First-principles data

CuNCO in Cm, #8, uniaxial strain ε = +2.4% along [010] / TASK (remark: doubtful) / direction-averaged hole mass m_h (harmonic mean): 4.390 m_0
C28H12F4N4O2S2 in P-1, #2 / r2SCAN+D3(BJ) (remark: doubtful) / direction-averaged hole mass m_h (harmonic mean): 1.635 m_0
ZrSn2O6 in P-31m / PBEsol (remark: doubtful) / direction-averaged hole mass m_h (harmonic mean): 1.257 m_0
AlBNP in C2/m / r2SCAN+rVV10 / direction-averaged hole mass m_h (harmonic mean): 0.709 m_0 / isotropic shear modulus μ (Hill approximation): 61.05 GPa / Young's modulus E in the Hill approximation: 156.9 GPa / Hill-averaged Poisson ratio: 0.285
C2H6Cd in P21/c, #14 / r2SCAN+D3(BJ) (remark: doubtful) / direction-averaged hole mass m_h (harmonic mean): 1.690 m_0
SrBiO3 in P21/c, #14, +3% isotropic strain within the (010) plane / optB88-vdW / direction-averaged hole mass m_h (harmonic mean): 1.064 m_0
alpha-KrF2, at 2 GPa / GLLB-SC (remark: doubtful: the differences between the cells may be largely numerical noise or rounding) / direction-averaged hole mass m_h (harmonic mean): 2.897 m_0
Ca5B3O9F in Cm, #8 / r²SCAN (remark: doubtful) / direction-averaged hole mass m_h (harmonic mean): 3.078 m_0
Al2S3 in Imm2, #44 / r²SCAN / direction-averaged hole mass m_h (harmonic mean): 1.121 m_0
Zn8SeTe7 in Pmm2, #25 / LDA / direction-averaged hole mass m_h (harmonic mean): 0.172 m_0 / 50th-percentile optical transition energy: 4.273 eV
MoS3 in P63, #173 / r²SCAN (remark: doubtful) / direction-averaged hole mass m_h (harmonic mean): 3.053 m_0
In3Ga3Al4P6As4 in Cm, #8 / PBEsol / direction-averaged hole mass m_h (harmonic mean): 0.205 m_0